Simulation summary

At the hybrid DFT (HSE06) level, Ga2Al3N5 (gallium aluminum nitride) (space group C2/m) shows a cell length a of 9.192 Å, a b of 4.104 Å, a unit-cell edge length c of 6.497 Å, a D_calc of 5.562 g cm⁻³, an average nearest-neighbor distance of 2.026 Å and an interaxial angle β in the conventional cell of 135.0 deg. At the DFT (PBEsol) level, Y2ScAlO6 (space group R-3) shows a cell length a of 5.467 Å, a unit-cell edge length c of 13.04 Å, a D_calc of 5.104 g cm⁻³, an average nearest-neighbor distance of 1.984 Å, a distance from scandium to the closest atom in its first coordination shell of 2.074 Å and a maximum first-shell Sc–neighbour separation r_max of 2.074 Å. At the DFT (r2SCAN) level, WTiSe4 (tungsten titanium selenide) (space group Cmmm) shows a cell length a of 8.644 Å, a b of 8.838 Å, a unit-cell edge length c of 3.473 Å, a D_calc of 6.854 g cm⁻³ and an average nearest-neighbor distance of 2.493 Å. At the DFT (r2SCAN) level, Co2AuSn4 (space group R-3m) (at 10 GPa) shows a cell length a of 4.053 Å, a unit-cell edge length c of 26.53 Å, a D_calc of 10.43 g cm⁻³, an average nearest-neighbor distance of 2.556 Å, a distance from tin to the closest atom in its first coordination shell of 2.524 Å and a maximum first-shell Sn–neighbour separation r_max of 3.112 Å. At the DFT (PBEsol) level, VMoO2 (space group R-3m) shows a cell length a of 2.695 Å, a unit-cell edge length c of 19.75 Å, a D_calc of 7.174 g cm⁻³ and an average nearest-neighbor distance of 2.005 Å. At the r2SCAN+rVV10 level, Nb3WS7Te (space group Pm) (pressure: 3 GPa) shows a cell length a of 5.732 Å, a b of 3.314 Å, a unit-cell edge length c of 12.13 Å, a D_calc of 5.873 g cm⁻³, an average nearest-neighbor distance of 2.457 Å and a distance from sulfur to the closest atom in its first coordination shell of 2.392 Å. According to DFT (r2SCAN), LaCoSn6 (space group P4/mmm) (at 0.5 GPa) has a cell length a of 4.449 Å, a unit-cell edge length c of 10.54 Å, a D_calc of 7.240 g cm⁻³, an average nearest-neighbor distance of 2.869 Å, a distance from tin to the closest atom in its first coordination shell of 2.702 Å and a maximum first-shell Sn–neighbour separation r_max of 3.481 Å. According to DFT (r2SCAN), VW2Si6 (vanadium tungsten silicide) (space group Immm) has a cell length a of 3.189 Å, a b of 7.786 Å, a unit-cell edge length c of 9.534 Å, a D_calc of 8.238 g cm⁻³, an average nearest-neighbor distance of 2.563 Å and a distance from vanadium to the closest atom in its first coordination shell of 2.564 Å. According to DFT (r2SCAN), Si3GeC6 (space group Cm) (+2.4% uniaxial deformation along [100]) has a cell length a of 10.40 Å, a b of 3.012 Å, a unit-cell edge length c of 7.438 Å, a D_calc of 3.777 g cm⁻³, an average nearest-neighbor distance of 1.733 Å and a distance from silicon to the closest atom in its first coordination shell of 1.877 Å. According to DFT (r2SCAN), Lu2O3 (lutetium oxide) (space group Cmcm) has a cell length a of 3.173 Å, a b of 10.49 Å, a unit-cell edge length c of 7.593 Å, a D_calc of 10.46 g cm⁻³, an average nearest-neighbor distance of 2.205 Å and a distance from lutetium to the closest atom in its first coordination shell of 2.179 Å. Measurements on Lu2O3 (phase not stated) find a density of 9.42 g/cm³ (cubic). At the DFT (r2SCAN) level, the Pt-Au-Sn compound Pt3AuSn8 (space group R-3) (pressure: 1.5 GPa) shows a cell length a of 9.286 Å, a unit-cell edge length c of 11.35 Å, a D_calc of 10.18 g cm⁻³, an average nearest-neighbor distance of 2.683 Å, a distance from platinum to the closest atom in its first coordination shell of 2.664 Å and a maximum first-shell Pt–neighbour separation r_max of 2.712 Å. At the DFT (r2SCAN) level, In6P3AsSb2 (space group P3m1) (+1% uniaxial strain along [0001]) shows a cell length a of 4.340 Å, a unit-cell edge length c of 21.62 Å, a D_calc of 5.179 g cm⁻³, an average nearest-neighbor distance of 2.622 Å, a distance from phosphorus to the closest atom in its first coordination shell of 2.560 Å and a maximum first-shell P–neighbour separation r_max of 2.628 Å.